Computed values

We ran r2SCAN+rVV10 on AuAsSe [Pca2_1] (evaluated at temperature T = 300 K) and found that its lattice thermal conductivity (a) is 1.4 W/(m K), its lattice thermal conductivity (b) is 12 W/(m K) and its lattice thermal conductivity (c) is 10 W/(m K).
We ran r2SCAN+rVV10 on ordered Mg0.5Cd0.5Te [Cm] (evaluated at temperature T = 300 K) and found that its lattice thermal conductivity (a) is 4.0 W/(m K), its lattice thermal conductivity (b) is 4.5 W/(m K) and its lattice thermal conductivity (c) is 4.1 W/(m K).
When Hg2Ge2AsP3 [C2] (evaluated at temperature T = 300 K) is calculated with r2SCAN, the lattice thermal conductivity (a) is 1.9 W/(m K), the lattice thermal conductivity (b) is 1.9 W/(m K) and the lattice thermal conductivity (c) is 2.0 W/(m K).
When TiRhCa2O6 [P2_1/c] (evaluated at temperature T = 300 K) is calculated with r2SCAN, the lattice thermal conductivity (a) is 6.0 W/(m K), the lattice thermal conductivity (b) is 6.0 W/(m K) and the lattice thermal conductivity (c) is 6.8 W/(m K).
We ran r2SCAN+rVV10 on HoCsSiS4 [P2_12_12_1] (evaluated at temperature T = 600 K) and found that its lattice thermal conductivity (a) is 0.60 W/(m K), its lattice thermal conductivity (b) is 0.83 W/(m K) and its lattice thermal conductivity (c) is 0.31 W/(m K).
When MgPd3O6 [Cmmm] (at 300 K) is calculated with r2SCAN, the lattice thermal conductivity is 26 W/(m K), the isotopically pure lattice thermal conductivity is 27 W/(m K), the lattice thermal conductivity in 100 nm grains is 13 W/(m K), the lattice thermal diffusivity is 9.6 mm²/s, the isochoric heat capacity is 2.76 MJ/(m³ K) and the heat capacity weighted anharmonic linewidth percent of frequency is 1.1.
When CsPbPO4 [Pnma] (at 300 K) is calculated with r2SCAN, the lattice thermal conductivity (a) is 0.67 W/(m K), the lattice thermal conductivity (b) is 1.1 W/(m K) and the lattice thermal conductivity (c) is 0.54 W/(m K).
When boron carbide (B13C2) (evaluated at temperature T = 600 K) is calculated with r2SCAN (remark: metallic, and in good metals electrons carry most of the heat; by r2SCAN, their part is 16 W/(m K) at 300 K; the lattice part leaves out scattering by electrons, so may be too high), the lattice thermal conductivity is 39 W/(m K), the isotopically pure lattice thermal conductivity is 42 W/(m K), the lattice thermal conductivity in 100 nm grains is 23 W/(m K), the lattice thermal diffusivity is 8.8 mm²/s, the isochoric heat capacity is 4.39 MJ/(m³ K) and the heat capacity weighted anharmonic linewidth percent of frequency is 0.65.
When ZnSiP [C2/m] (evaluated at temperature T = 600 K) is calculated with r2SCAN, the lattice thermal conductivity (a) is 7.5 W/(m K), the lattice thermal conductivity (b) is 8.8 W/(m K) and the lattice thermal conductivity (c) is 1.9 W/(m K).
We ran r2SCAN+rVV10 on InSbS [C2/m] (evaluated at temperature T = 600 K) and found that its lattice thermal conductivity (a) is 0.81 W/(m K), its lattice thermal conductivity (b) is 4.3 W/(m K) and its lattice thermal conductivity (c) is 1.3 W/(m K).
We ran r2SCAN+rVV10 on Lu2BaTe4 [Pnma] (evaluated at temperature T = 300 K) and found that its lattice thermal conductivity is 1.8 W/(m K), its isotopically pure lattice thermal conductivity is 1.8 W/(m K), its lattice thermal conductivity in 100 nm grains is 1.3 W/(m K), its lattice thermal diffusivity is 1.5 mm²/s, its isochoric heat capacity is 1.20 MJ/(m³ K) and its heat capacity weighted anharmonic linewidth percent of frequency is 1.1.
When SnBe2GeP4 [I-4] (evaluated at temperature T = 300 K) is calculated with r2SCAN, the lattice thermal conductivity is 40 W/(m K), the isotopically pure lattice thermal conductivity is 47 W/(m K), the lattice thermal conductivity in 100 nm grains is 11 W/(m K), the lattice thermal diffusivity is 22 mm²/s, the isochoric heat capacity is 1.78 MJ/(m³ K) and the heat capacity weighted anharmonic linewidth percent of frequency is 0.26.
When FeLuBa2O6 [Fm-3m] (evaluated at temperature T = 300 K) is calculated with r2SCAN+U, the lattice thermal conductivity is 7.4 W/(m K), the isotopically pure lattice thermal conductivity is 7.5 W/(m K), the lattice thermal conductivity in 100 nm grains is 4.6 W/(m K), the lattice thermal diffusivity is 2.9 mm²/s, the isochoric heat capacity is 2.55 MJ/(m³ K) and the heat capacity weighted anharmonic linewidth percent of frequency is 1.7.
When monoclinic cobalt monogermanide (evaluated at temperature T = 600 K) is calculated with r2SCAN (remark: metallic, and in good metals electrons carry most of the heat; by r2SCAN, their part is 49 W/(m K) at 300 K; the lattice part leaves out scattering by electrons, so may be too high), the lattice thermal conductivity (a) is 1.9 W/(m K), the lattice thermal conductivity (b) is 2.9 W/(m K) and the lattice thermal conductivity (c) is 2.6 W/(m K).
We ran r2SCAN+U on trimanganese tellurate (Mn3TeO6) [R-3] (evaluated at temperature T = 300 K) and found that its lattice thermal conductivity is 3.7 W/(m K), its isotopically pure lattice thermal conductivity is 3.8 W/(m K), its lattice thermal conductivity in 100 nm grains is 2.8 W/(m K), its lattice thermal diffusivity is 1.4 mm²/s, its isochoric heat capacity is 2.67 MJ/(m³ K) and its heat capacity weighted anharmonic linewidth percent of frequency is 3.2.
We ran r2SCAN+rVV10 on BiLaS3 [P2_1/m] (evaluated at temperature T = 300 K) and found that its lattice thermal conductivity (a) is 1.4 W/(m K), its lattice thermal conductivity (b) is 2.7 W/(m K) and its lattice thermal conductivity (c) is 1.9 W/(m K).